Computed values

r2SCAN+rVV10 run on amorphous SiO2 surface with an OH density of 4.1 nm⁻², reaction [C4H7O2]* + Hf(NMe2)4 → NMe2* + [C4H7O2]Hf(NMe2)3 (Hf(NMe2)4 = tetrakis(dimethylamido)hafnium) at a full inhibitor layer of butanoic acid (bound by nPrCOOH + OH* → C4H7O2* + H2O; 3.4 per nm²), 1.45 nm² surface unit cell (remark: an unconfirmed saddle; one patch of a glass that a learned potential made; the slab has a lower form) finished: atoms-in-molecules (AIM) charge of the reacting Si atom at the transition state = 3.33 e, atoms-in-molecules (AIM) charge of the reacting O atom at the transition state = -1.46 e, atoms-in-molecules (AIM) charge of the reacting Hf atom at the transition state = 2.49 e, atoms-in-molecules (AIM) charge of the reacting N atom at the transition state = -1.22 e